Simulation summary

Ag2CuTaTe4 (P-42m) by PBEsol → lowest optical phonon at the zone centre (negative if imaginary) 41.16 cm⁻¹, mean electronic relative permittivity 8.303, long-wavelength refractive index (mean over directions) 2.881